First-principles data

near-interface Si dangling bond backed by three Si, SiO2 on Si(001), 0.7 Å into the Si from interface 2, total charge +1, reaction: Si-H → bare Si + H on a nearby anion
functional: HISS
remark: one path at one site in one model; the same calculation in HSE06 missed its lab check
relative energy of the transition state, referenced to the neutral passivated site and a Si VBM hole: 2.49 eV
E_fin relative to the neutral passivated site and a separate hole at the Si VBM: 1.89 eV